Crystal & Symmetry & Functional & Remark & Heat of formation [eV/atom] \\
\hline
ordered In1.5Al0.5O3 & P-6m2, #187 & rSCAN & doubtful: it includes the strain energy of another functional's geometry & -2.16 \\
Al4Ga2ZnLa & P4/mmm, #123 & r2SCAN & - & -0.33 \\